At the MACE-MPA-0+D3(BJ) (machine-learned potential) level, ZrSnO4 (I41/a) (remark: doubtful: the cell and its end members may not have kept one structure) shows a formation energy referenced to the P42/nmc phases of ZrO2 and SnO2 of -11.75 meV atom⁻¹.